Calculated properties

We ran r2SCAN with HSE06 band edges on a V(O) center in Zr3GeO8 (I-42m) (site 8i at 0.21 0.21 0.41, in the growth that favours it most) (remark: further charges may be stable) and found that its formation energy with the Fermi level at midgap is 1.41 eV.